{"compound": "amorphous In-Ga-Zn-O (In:Ga:Zn = 2:1:1)", "system": "O atom (bonded to 1 In, 1 Ga and 1 Zn; 3.57 Å from the defect) at interstitial H (charge -1; as H on metal; nearest metals In at 1.7 Å, In at 2.1 Å, Zn at 2.5 Å, In at 3.2 Å and In at 3.4 Å)", "method": "r²SCAN", "remark": "such values missed their lab check; a learned potential made the glass; usually not the lowest form at this charge; includes a lasting rearrangement of the glass", "¹⁷O QCC (C_Q) [MHz]": 4.71, "quadrupolar asymmetry parameter η_Q": 0.89}